orthorhombic C1 N3 Nb4 in Fmm2, #42, neutral nitrogen vacancy defect (Vac(N)) (site 2 of 2), 24-atom host supercell; DFT (PBEsol); DOS near E_F (about ±0.4 eV) 0.341 states/eV per atom
W2RuIrO8 in Cmm2, neutral Ru-on-W antisite (site 2 of 2), 24-atom cell, from the pure elements; DFT (PBEsol); ΔE_f 2.4 eV
CuPt-ordered InGaAs2 in R3m, #160, neutral arsenic on the indium site (As(In)), relative to the pure elements, supercell of 28 atoms; DFT (PBEsol); ΔE_f 1.5 eV
monoclinic Ag3 Bi1 In2 O6 in C2/m, #12, tin-on-indium substitution (Sn(In)), substitution level 1/6; PET-MAD-S 1.6 (machine-learned potential); energy of substitution 0.1 eV
rhombohedral Bi(0001), 15.5 Å thin film; r2SCAN+rVV10; surface energy γ 0.3 J m-2; vs lab value: Bi (phase not stated): mean surface energy = 0.55 J/m² (523 K)
beta-MgPd3 in Pm-3m, #221; DFT (PBEsol); length of lattice vector a 3.909 Å; density 9.555 g/cm³; average nearest-neighbor distance ⟨d_NN⟩ 2.764 Å; minimum distance between any two atoms 2.764 Å
hexagonal Hf1 Mo1 N2 in P-6m2, #187; DFT (PBE); DOS near E_F (about ±0.4 eV) 0.566 states/eV per atom
Al1 As1; DFT-LDA; calculated electronic band gap 1.4 eV; vs lab value: band gap = 2.16 eV (cubic, indirect)